{"compound": "ordered InP0.4As0.6", "space_group": "C2, monoclinic", "system": "Si_P defect, 1 in every 6 substituted", "method": "hybrid DFT (HSE06)", "remark": "doubtful: it includes the strain energy of another functional's geometry", "substitution energy [eV]": 2.1}
{"compound": "ordered Ge1.5Si5.5C", "space_group": "P1, triclinic", "system": "N_C defect (next to 4 Si), 1 in every 4 substituted", "method": "DFT (r2SCAN)", "substitution energy [eV]": -1.0}